Calculated properties

## PtPd<sub>2</sub>MnO<sub>6</sub> (space group Cmmm)
r²SCAN results
density of states within about 0.2 eV of the Fermi level: 0.371 states/eV per atom
spin polarisation near the Fermi level: -6.79 %
largest spin moment on one atom: 4.141 μB

## AlGa<sub>2</sub>Sb<sub>3</sub> (space group C222<sub>1</sub>)
PET-OMat-S (machine-learned potential) results
formation energy: -0.14 eV per atom

## Cu<sub>2</sub>CaGeSi (space group I4mm)
OFR2 results
density of states within about 0.2 eV of the Fermi level: 0.307 states/eV per atom

## BaPtAu4 (space group Cmmm)
r²SCAN results
density of states within about 0.2 eV of the Fermi level: 0.281 states/eV per atom

## Pb<sub>5</sub>C<sub>4</sub>Ge (space group I-4)
optB88-vdW results
density of states within about 0.2 eV of the Fermi level: 0.051 states/eV per atom

## GaHf<sub>2</sub>C (space group R-3m), under uniaxial strain of -0.75% in the [11-20] direction
SevenNet-l3i5 (machine-learned potential) results
remark: without LO-TO splitting
highest zone-center phonon frequency: 501 cm⁻¹

## HgSiF6 (space group R-3), on the lattice of HgGeF6
r²SCAN results
remark: without LO-TO splitting
highest zone-center phonon frequency: 686 cm⁻¹

## NbSrO<sub>2</sub> (space group R-3m)
HSE results
remark: doubtful: a missing or small moment may come from starting with too little spin, or none
density of states within about 0.4 eV of the Fermi level: 0.303 states/eV per atom
highest zone-centre vibration of the computed cell: 472.8 cm⁻¹

## WTaSe<sub>2</sub>Te<sub>2</sub> (space group P3m1)
r2SCAN+rVV10 results
remark: without LO-TO splitting
highest zone-center phonon frequency: 268 cm⁻¹

## LiTaOsGe (space group F-43m)
PET-OMat-S+D3(BJ) (machine-learned potential) results
remark: without LO-TO splitting
highest zone-center phonon frequency: 431 cm⁻¹

## ordered Sn<sub>0.5</sub>Ge<sub>0.5</sub>O (space group P4/nmm), uniaxial strain ∥ [100]: +2%, transverse dimensions constant
HSE results
calculated band gap: 1.42 eV

## Pb<sub>2</sub>ZnHgAs<sub>4</sub> (space group I-4)
HSE results
remark: doubtful: it includes the strain energy of another functional's geometry
formation energy: -0.02 eV per atom

## OsK<sub>2</sub>O<sub>2</sub>BrCl<sub>3</sub> (space group Fmm2)
MACE-MPA-0+D3(BJ) (machine-learned potential) results
formation energy: -1.46 eV per atom

## In<sub>2</sub>Cu<sub>3</sub>Ni (space group P-3m1)
mBEEF results
density of states within about 0.2 eV of the Fermi level: 0.300 states/eV per atom

## VIn<sub>3</sub>Se<sub>4</sub> (space group I-43m)
rVV10 results
volume: 28.9 Å³ per atom

## ordered Sn<sub>0.5</sub>Si<sub>0.5</sub>O<sub>2</sub> (space group I-4), at p = 10 GPa
DFT-LDA results
calculated band gap: 2.64 eV